First-principles data

crystal & system & theory & remark & result \\
\hline
gas-phase reaction Al(CH3CH(CH3)O)Cl2 → AlHCl2 + CH3C(CH3)O & - & optB88-vdW//PBE0-D3(BJ) & the same calculation in ωB97M-V missed its lab check on main-group barriers; the saddle lies below the separated products & one-step enthalpy of activation, 298 K 102.9 kJ mol⁻¹ \\
gas-phase abstraction CuI + H → Cu + HI & - & CCSD(T)//ωB97X-D3(BJ) & the same calculation in ωB97M-V missed its lab check on activation energies; the saddle lies below the separated products; its basis overbinds saddles with such heavy atoms, so the barrier is probably too low & Δ‡H at 298 K (doublet PES, referenced to separated reactants) -43.7 kJ mol⁻¹ \\
gas-phase ligand-exchange reaction SiHCl$_3$ + Al(CH$_3$)$_3$ → SiHCl$_2$CH$_3$ + Al(CH$_3$)$_2$Cl & - & r2SCAN-D4//ωB97X-D3(BJ) & not checked against measurements & activation enthalpy ΔH‡ at 298 K for the singlet pathway from isolated reactants 53.4 kJ mol⁻¹ \\
gas-phase reaction MoO2Br2 + Si(OOH)(OSiH3)3 → MoO2(OOSi(OSiH3)3)Br + HBr & second reactant: a molecular model of a hydroperoxide; surface modeled: silica & ωB97M-V//ωB97X-D3(BJ) & not checked against measurements; another of the model's groups binds in the highest saddle, which may lie too low & activation enthalpy ΔH‡ at 298 K for the singlet pathway from isolated reactants 30.5 kJ mol⁻¹ \\
gas-phase reaction Zn(NHMe)2 → ZnH(NHMe) + HN=CH2 & - & PBE0-D3(BJ) & not checked against measurements & Δ‡H at 298 K (one step) 175.6 kJ mol⁻¹; Δ‡S (one step, 298 K, 1 bar) -13 J/(mol K) \\
the gas-phase reaction Ir(thd)(cod) + H2 → IrH(cod) + Hthd & cod: 1,5-cyclooctadiene, thd: 2,2,6,6-tetramethyl-3,5-heptanedionato & PBE0-D3(BJ)//ωB97M-V & not checked against measurements; the saddle lies below the separated products; oxidative addition wasn't searched & apparent enthalpy barrier of the single step at 298 K, relative to infinitely separated reactants 101.3 kJ mol⁻¹ \\
the gas-phase reaction Zr(NEtMe)4 → ZrH(NEtMe)3 + MeN=CHMe & - & r2SCAN-D4//PBE0-D3(BJ) & not checked against measurements; the saddle lies below the separated products & Δ‡H at 298 K (one step) 150.7 kJ mol⁻¹ \\
gas-phase reaction GeH3(OiPr) → GeH3(OH) + propene & - & CCSD(T)//PBE0-D3(BJ) & not checked against measurements & Δ‡H at 298 K (one step) 259.4 kJ mol⁻¹ \\
the gas-phase reaction AsH2(SH) → AsH + H2S & - & r2SCAN-D4//PBE0-D3(BJ) & not checked against measurements; the products need a change of spin & Δ‡H at 298 K (one step) 195.3 kJ mol⁻¹ \\
gas-phase reaction Sb(OEt)3 + NH3 → Sb(NH2)(OEt)2 + EtOH & - & PBE0-D3(BJ) & not checked against measurements; the barrier from the reactants' complex may be much higher & apparent enthalpy barrier of the single step at 298 K, relative to infinitely separated reactants 61.8 kJ mol⁻¹; ΔS‡ (298 K, 1 bar), one step, relative to separated reactants -171 J/(mol K) \\
gas-phase reaction HCl + cyclo[CH2SiH2CH2SiH2] → CH3SiH2CH2SiH2Cl & second reactant: a molecular model of a carbosilane ring of two Si; surface modeled: a low-k organosilicate & r2SCAN-D4//ωB97X-D3(BJ) & not checked against measurements & activation enthalpy ΔH‡ at 298 K for the singlet pathway from isolated reactants 92.7 kJ mol⁻¹ \\
gas-phase reaction Al(EtCp)(CH3)2 → Al(CH3)3 + cyclo[C(CH2)CHCHCHCH] & - & r2SCAN-D4//PBE0-D3(BJ) & the same calculation in ωB97M-V missed its lab check on main-group barriers; a bond opens before this saddle, over an unknown barrier & one-step enthalpy of activation, 298 K 168.0 kJ mol⁻¹ \\
gas-phase reaction HiPr-amd → CH3CH(CH3)NHC(CH3)NH + CH3CHCH2 & HiPr-amd: N,N'-diisopropylacetamidine & r2SCAN+rVV10//PBE0-D3(BJ) & the same calculation in ωB97M-V missed its lab check on main-group barriers & one-step enthalpy of activation, 298 K 247.8 kJ mol⁻¹ \\
gas-phase reaction AlMe2(OiPr) + HF → AlMe2F + iPrOH & - & PBE0-D3(BJ) & not checked against measurements; the reactants first form a complex; the barrier from the reactants' complex may be much higher & apparent enthalpy barrier of the single step at 298 K, relative to infinitely separated reactants -42.4 kJ mol⁻¹; ΔS‡ (298 K, 1 bar), one step, relative to separated reactants -143 J/(mol K) \\
the gas-phase ligand exchange Ru(C2H5)Cp(CO)2 + Al(CH3)2Cl → RuCpCl(CO)2 + Al(C2H5)(CH3)2 & - & r2SCAN-D4//ωB97X-D3(BJ) & not checked against measurements & activation enthalpy ΔH‡ at 298 K for the singlet pathway from isolated reactants 122.0 kJ mol⁻¹ \\
gas-phase reaction Sn(OtBu)4 + HF → SnF(OtBu)3 + tBuOH & - & PBE0-D3(BJ) & not checked against measurements; the saddle lies below the separated products; the reactants first form a complex; the barrier from the reactants' complex may be much higher & apparent enthalpy barrier of the single step at 298 K, relative to infinitely separated reactants -24.7 kJ mol⁻¹; ΔS‡ (298 K, 1 bar), one step, relative to separated reactants -145 J/(mol K) \\